Computed values

Formula & Space group & System & Method & Calculated band gap [eV] \\
\hline
SrRhAs (11-20) & P6_3/mmc & 4.2 Å slab & r2SCAN+SOC & 0.00 \\